Computed values

According to DFT (r2SCAN), the neutral As vacancy (V_As) (next to 2 Al and 2 In) in ordered In0.75Al0.25As0.5Sb0.5 (P1) (32-atom cell) has a computed HOMO-LUMO energy gap ΔEHL of 0.000 eV.
At the DFT (LDA) level, neutral antisite Sb on the Ag sublattice (Sb_Ag) in AgIn3Sb2Te2 (P-4m2) (32-atom cell) shows a computed HOMO-LUMO energy gap ΔEHL of 0.000 eV.
At the r2SCAN0 level, S-site Bi (Bi_S) (site 2 of 3) in CuLa3S7Si (P63) (1 in 14) shows a computed HOMO-LUMO energy gap ΔEHL of 1.218 eV, a net spin magnetisation per cell of 1 Bohr magnetons and a largest local spin magnetic moment μ_spin of 0.252 Bohr magnetons.
According to MS-B86bl, neutral interstitial H (H_i) in Ba2Mg2Sb3 (P-1) (28-atom cell) has a computed HOMO-LUMO energy gap ΔEHL of 0.090 eV.
At the hybrid DFT (HSE06) level, Ca-site Mg (Mg_Ca) in Bi2CaIn2 (P63/mmc) (1 in 6) shows a computed HOMO-LUMO energy gap ΔEHL of 0.000 eV.
According to hybrid DFT (HSE06), stannite CdCu2GeTe4 has a computed HOMO-LUMO energy gap ΔEHL of 0.686 eV.
At the HISS level, O-site As (As_O) (site 3 of 4) in Bi2GeO5 (Cm) (1 in 20) shows a computed HOMO-LUMO energy gap ΔEHL of 1.314 eV, a net spin magnetisation per cell of 1 Bohr magnetons and a largest local spin magnetic moment μ_spin of 0.386 Bohr magnetons.
According to DFT (r2SCAN), Al-site Hg (Hg_Al) (site 4 of 6) in Al6GaP6Sb (Cm) (1 in 18) has a computed HOMO-LUMO energy gap ΔEHL of 0.000 eV.
At the hybrid DFT (HSE06) level, Ge substituting for In (site 1 of 2) in In3GaAl2Sb6 (P2) (1 in 6) shows a computed HOMO-LUMO energy gap ΔEHL of 0.000 eV.
At the DD-RSH-CAM level, a neutral Cd vacancy in Cs2Cd2SPo2 (C2/m) (28-atom cell) shows a computed HOMO-LUMO energy gap ΔEHL of 0.000 eV.
At the hybrid DFT (HSE06) level, Al-site Ge (Ge_Al) in AlCuSSe (I212121) (1 in 8) shows a computed HOMO-LUMO energy gap ΔEHL of 0.000 eV.
According to r2SCAN+rVV10, Y-site vanadium in O6ScY3 (R-3) (1 in 12) has a computed HOMO-LUMO energy gap ΔEHL of 1.453 eV.
According to DFT (PBEsol), Cd-site Ag (Ag_Cd) (site 5 of 7) in Cd7Se6Te (R3m) (1 in 21) has a computed HOMO-LUMO energy gap ΔEHL of 0.000 eV.
According to DFT (LDA), Cu-site Sb (Sb_Cu) (site 1 of 2) in kesterite Cu2Se4SnZn (I-4) (1 in 8) has a computed HOMO-LUMO energy gap ΔEHL of 0.000 eV.
At the DFT (PBEsol) level, O-site N (N_O) (site 3 of 5) in alpha-MoNiO4 (3.12% N) shows a computed HOMO-LUMO energy gap ΔEHL of 0.380 eV.
According to GW (G0W0 from PBEsol), Si-site Pt (Pt_Si) in N2OSi2 (Cmc21) (1 in 16) has a computed HOMO-LUMO energy gap ΔEHL of 2.286 eV.